Simulation summary

With DFT-r2SCAN, we obtain for Rb4SSe [R-3m] a lowest zone-center optical phonon frequency (negative if imaginary) of 42.22 cm-1, a Tr(κL)/3 at 300 K of 1.792 W m-1 K-1, a 300 K lattice thermal conductivity (LTC) transverse to the c axis of 1.805 W m-1 K-1, a lattice thermal conductivity in the c direction at 300 K of 1.766 W m-1 K-1 and a mean κ_lat of the monoisotopic crystal at T = 300 K of 1.799 W m-1 K-1.
With DFT-r2SCAN, we obtain for GaPOS₃ [P1] (-1.2% [001] uniaxial strain) (remark: without LO-TO splitting) a highest phonon wavenumber at q = 0 (without LO–TO splitting) of 976 cm-1.
Calculations on Sn₂Hg₂Sr [I4/mmm] with DFT-HSE06 yield a mean density of states in a window of roughly ±0.2 eV centred on EF of 0.212 states/eV per atom.
Calculations on AuInSTe [Cc] with DFT-r2SCAN yield a hole effective mass mh* harmonically averaged over directions of 0.946 mₑ.
With rVV10, we obtain for SnHf₂Se₄Te₂ [P3m1] a bulk modulus of 31 GPa.
With DFT (LDA), we obtain for ordered Ta₀.₅Nb₀.₅Pd [P4/mmm] a mean density of states in a window of roughly ±0.2 eV centred on EF of 0.781 states/eV per atom.
Calculations on PbSr₃O₄ [Amm2] with evGW0@r²SCAN yield a theoretical Eg of 2.9 eV.
With DFT-PBEsol, we obtain for Ca₂SrAs₂P [Amm2] an average volume per atom of 26 A^3/atom.